DFT results

trigonal Zn6SeTe5 [P3m1], neutral vacant Te site (site 4 of 5), 36-atom supercell, elemental reference states; DFT (PBE) (remark: doubtful: it includes the strain energy of another functional's geometry); energy of formation: 2.06 eV
tetragonal Zr2GeSiO8 [I-4], neutral vacant Zr site (site 2 of 2), 24-atom supercell, elemental reference states; DFT (PBE) (remark: doubtful: it includes the strain energy of another functional's geometry); energy of formation: 16.16 eV